Crystal  System  Theory  Remark  Result
MoCl5 + AsH3 dissociation channel of the isolated MoCl5(AsH3) molecule  -  PBE0-D3(BJ)//ωB97X-D3(BJ)  not checked against measurements  bond dissociation energy at 0 K 0.49 eV
pristine (010) facet of β-phase Ga2O3  surface Ga atom (bonded to 3 O, and to C of the adsorbate; 0.1 Å below the adsorbate-free surface's top heavy atom) beside reacted hexafluoroacetylacetone (enol) (split into C5HF6O2 (on Ga and O) and H (on O)), θ = 0.73 nm⁻²  r2SCAN ΔSCF on r2SCAN+rVV10 geometries  its lab check passed, but had no case like this; the surface is metastable, as it has a lower form; its calibration, in a metal, may not carry over; other products may be lower  E_B(Ga 2p3/2) (adsorbate-free surface E_vac = 0, calibrated to one experimental line) 1123.42 eV
amorphous InGaO_x (In/Ga = 1/2)  O atom (bonded to 3 Ga; 2.92 Å from the defect) (the lower in coupling of 2 such) at an O vacancy holding two H (charge +2; as one H on metal and a hydroxyl; the missing O was bonded to 1 In and 2 Ga; nearest metals Ga at 1.8 Å, In at 2.1 Å, Ga at 2.2 Å, In at 3.3 Å and Ga at 3.6 Å)  LAK on r2SCAN geometries  such values missed their lab check; a learned potential made the glass; the structure isn't a minimum in HSE06  nuclear quadrupole coupling constant C_Q of ¹⁷O 5.84 MHz
cyclo[CCHCHCHCH]* → cyclo[CCCHCHCH]* + H* on Mo(111)  -  RPBE//rev-vdW-DF2  not checked against measurements  reaction energy at infinite separation of the adsorbed species -0.52 eV